{"formula": "ZrTi3Mo4Si8", "sg": "C2", "case": "neutral Zr-on-Ti antisite (site 1 of 2), 32-atom cell", "xc": "GGA-PBEsol", "displacement d_max of the most displaced host atom [Å]": 0.095}
{"formula": "TiTaC2", "sg": "R-3m", "case": "neutral O interstitial, 28-atom cell", "xc": "GGA-PBEsol", "displacement d_max of the most displaced host atom [Å]": 0.231}
{"formula": "GeC₇", "sg": "P4̄3m", "case": "neutral H interstitial (Hᵢ), periodic cell with 64 atoms", "xc": "GGA-PBE", "displacement d_max of the most displaced host atom [Å]": 0.466}
{"formula": "IrPtSi₂", "sg": "P2₁/m", "case": "neutral native Ir interstitial (Irᵢ), periodic cell with 32 atoms", "xc": "GGA-PBE", "displacement d_max of the most displaced host atom [Å]": 0.337}
{"formula": "Cu2Zn", "sg": "I4/mmm", "case": "neutral N interstitial, 27-atom cell", "xc": "GGA-PBEsol", "displacement d_max of the most displaced host atom [Å]": 0.251}
{"formula": "GeSi₂N₄", "sg": "P2₁/m", "case": "neutral Cu interstitial (Cuᵢ), periodic cell with 28 atoms", "xc": "GGA-PBE", "displacement d_max of the most displaced host atom [Å]": 0.090}
{"formula": "NiAl₇", "sg": "P1̄", "case": "neutral N interstitial (Nᵢ), periodic cell with 32 atoms", "xc": "GGA-PBEsol", "displacement d_max of the most displaced host atom [Å]": 0.163}
{"formula": "delta-MoN", "sg": "P6₃mc", "case": "neutral C interstitial (Cᵢ), periodic cell with 32 atoms", "xc": "GGA-PBE", "displacement d_max of the most displaced host atom [Å]": 0.824}
{"formula": "LiBC5", "sg": "Amm2", "case": "neutral N interstitial, 28-atom cell", "xc": "GGA-PBE", "displacement d_max of the most displaced host atom [Å]": 0.466}
{"formula": "M'-YTaO₄", "case": "neutral O vacancy (V(O)) (4-fold site), periodic cell with 24 atoms", "xc": "GGA-PBEsol", "displacement d_max of the most displaced host atom [Å]": 0.108}
{"formula": "ZrTa2C3", "sg": "Pmmn", "case": "neutral C interstitial, 24-atom cell", "xc": "GGA-PBE", "displacement d_max of the most displaced host atom [Å]": 0.356}
{"formula": "Na₂SeO₄", "sg": "Fddd", "case": "neutral native Na interstitial (Naᵢ), periodic cell with 28 atoms", "xc": "GGA-PBE", "displacement d_max of the most displaced host atom [Å]": 0.466}
{"formula": "Na3Sb", "sg": "Cmcm", "case": "neutral Sb interstitial, under -1.2% of biaxial strain in the (11-20) plane, 32-atom cell", "xc": "GGA-PBEsol", "displacement d_max of the most displaced host atom [Å]": 2.677}
{"formula": "BaSrTi₂O₆", "sg": "Pm", "case": "neutral native O interstitial (Oᵢ), periodic cell with 30 atoms", "xc": "GGA-PBEsol", "displacement d_max of the most displaced host atom [Å]": 0.955}
{"formula": "LiOH", "sg": "P4/nmm", "case": "neutral H interstitial, 48-atom cell", "xc": "r²SCAN+D3(BJ)", "displacement d_max of the most displaced host atom [Å]": 1.786}
{"formula": "RuO2", "sg": "P42/mnm", "case": "neutral C interstitial, 24-atom cell", "xc": "GGA-PBEsol", "displacement d_max of the most displaced host atom [Å]": 1.275}